Calculations on wurtzite beryllium monoxide with r²SCAN yield a band edge's slope at 300 K (conduction edge at a fixed lattice) of -0.25 meV/K, a band edge's zero point shift (conduction edge at a fixed lattice) of -365 meV and a band edge's shift at 300 K (conduction edge at a fixed lattice) of -396 meV.
With r²SCAN, we obtain for orthorhombic germanium(II) sulfide a band edge's slope at 300 K (conduction edge at a fixed lattice) of -0.17 meV/K, a band edge's zero point shift (conduction edge at a fixed lattice) of -36 meV and a band edge's shift at 300 K (conduction edge at a fixed lattice) of -71 meV.